GGA-PBEsol gives In_Si (site 2 of 3) in monoclinic ordered Ge1.5Si1.5N4 (Pm) (on 1 of 6 sublattice sites) a lattice parameter a of 7.986 angstrom, a cell length b of 3.041 angstrom, a c-axis lattice parameter of 7.920 angstrom, a ⟨dNN⟩ (dopant site, 4-fold coordination) of 2.026 angstrom and a ΔV_atom/V_atom of 4.985 %.
GGA-PBEsol gives C_i^{0} in monoclinic Ti4C3 (C2/m) (+3% biaxial (10-10) strain, 28-atom supercell, Ti-rich conditions) a ΔEf of 0.4 eV.